Simulation summary

Crystal; Method; Work of separation [J/m²]; Shortest distance across [Å]; Interface dipole [eV]
film of SrF2 (110) [Fm-3m] on ZnGa2Te4 (100) [I-4]; r2SCAN+rVV10; 0.144; 3.08; -0.0454
C2/m Lu2Si2O7(010) on I-42d CuAlS2(101); r2SCAN+rVV10; 1.19; 1.78; -1.81